Simulation summary

formula  space group  case  functional  remark  result
OH⁻-mediated Y–O bond cleavage in the Y(OH)2(H2O)-OSi(OH)3 cluster model of yttrium silicate in aqueous solution  -  3 further explicit waters, etchant at 1 mol/L, hydrolysis  ωB97M-V/C-PCM//B3LYP-D4  this method missed its lab check; the change with temperature is unreliable; the metal has fewer neighbors than in many solids, so may react far more easily than its film; the metal may hold too few waters; ωB97M-V's barriers on metals are below measured ones; forms with a further bridge, which can be much lower, were left out  log10 of the per-bond transition state theory rate in s⁻¹ at 80 °C in 1 M etchant 6.2
F atom transfer from adsorbed SiF3N(CH3)2 to the Si-terminated Mo5Si3(110) surface, leaving SiF2N(CH3)2*  -  -  r2SCAN+rVV10//rev-vdW-DF2  not checked against measurements  energy of reaction with all species adsorbed separately -0.62 eV
amorphous In-Ga-Zn oxide (In:Ga:Zn = 1:3:6)  -  O atom (bonded to 2 Ga and 2 Zn at 1.88 to 2.11 Å), defect-free, quenched sample 8  LAK on r2SCAN geometries  such values missed their lab check; a learned potential made the glass  electric quadrupole coupling constant C_Q of the O-17 nucleus 1.44 MHz
RuSi  #221  vacancy-assisted Ir migration, on Si's site, paired with a vacancy of Si  PBEsol on r2SCAN geometries  not checked against measurements; an upper bound; activation energies built on it missed their lab check  migration energy for three-dimensional diffusion 1.83 eV; energy of the highest solute–vacancy exchange transition state above the lowest-energy solute–vacancy pair 1.64 eV
zinc-blende GaAs  F-43m  interstitial Fe, net spin 4 μB at charge +2 and 3 μB at charge +1, in a metastable form at charge +1  HSE06 + one-dimensional multiphonon theory  from an extrapolated curve; such values missed their lab check badly, and real capture can be far faster  hole trapping cross-section at 300 K, direct multiphonon mechanism, trap charge +1 before capture 2.2e-17 cm²; hole trapping cross-section at 150 K, direct multiphonon mechanism, trap charge +1 before capture 3.7e-18 cm²; hole trapping cross-section at 450 K, direct multiphonon mechanism, trap charge +1 before capture 4.6e-17 cm²; Cp (300 K, direct multiphonon capture, defect charge q = +1 before capture) 3.3e-10 cm³/s; apparent activation energy Eσ for hole capture at charge +1, from the cross-section near 300 K 0.06 eV
4H-SiC  P63mc  Ga on Si's site next to Sc on Si's site, 4H polytype, charge -1, spin 1/2, on the hexagonal site of Si and the quasi-cubic site of Si, about Cs symmetry, nucleus: C with 4 Si at 1.87 to 1.90 Å, 2.82 Å from the atom with the most spin, mean of 2 alike  hybrid DFT (HSE06)  -  principal ¹³C hyperfine coupling constant of smallest magnitude 7.58 MHz; middle principal component of the carbon-13 HFC tensor (ordered by magnitude) 7.74 MHz; principal ¹³C hyperfine coupling constant of largest magnitude 26.5 MHz; core spin-polarisation contribution to the ¹³C Fermi contact term -6.68 MHz
rock-salt MgO  -  Mg-site Ge, net spin 1 μB at charge +1 and 0 μB at charge 0  DFT (r2SCAN)  one charge is never the lowest (negative U)  configuration coordinate displacement ΔQ for the +1/0 transition 1.37 amu^½ Å; largest atom displacement on changing charge state, +1/0 0.13 Å
amorphous phase of Y2O3  -  reaction Y-O + NH3 → Y-NH2 + H-O of one molecule with one Y-O bond, at one 2.19 Å bond picked for a low transition state, with the attacked Y bonded to 6 O, and the leaving O to 3 Y at angles of 113° and 124° to the bond  rev-vdW-DF2 on r2SCAN+rVV10 geometries  not checked against measurements; a learned potential made the glass; other bonds change too; the search is unsure in glasses with a metal; includes a lasting rearrangement of the glass  encounter complex energy relative to the infinitely separated molecule and glass -0.21 eV